## Ca3Cu7MgZn (space group R-3m), R-3m order with 100% unlike pairs
vdW-DF3-opt1 results
density of states N(E) averaged over approximately E_F ± 0.4 eV: 0.481 states/eV per atom

## ordered Ta0.25Nb1.75N (space group No. 156)
MACE-MPA-0 (machine-learned potential) results
softest optical mode frequency at q = 0 (negative if unstable): 27.97 cm^-1